harmonic transition-state theory on rev-vdW-DF2 run on reaction Al(CH3CH(CH2)CH3)3Cl* + Ni(tmeda)Cl* → Ni(CH3CH(CH2)CH3)(tmeda)Cl* + Al(CH3CH(CH2)CH3)2Cl* on Al-terminated Ni2Al3(10-11), tmeda: tetramethylethylenediamine (remark: this method missed its lab check on barriers; only an estimate, as no saddle converged; further bonds break past the saddle) finished: log10 of the forward rate constant in s⁻¹ at 200 °C, per site at unit coverages = -14.3, log10 of the forward rate constant in s⁻¹ at 300 °C, per site at unit coverages = -9.2, log10 of the forward rate constant in s⁻¹ at 400 °C, per site at unit coverages = -5.7, common logarithm of the rate constant of the back reaction in s⁻¹ per site, at 300 °C and unit coverages = 13.1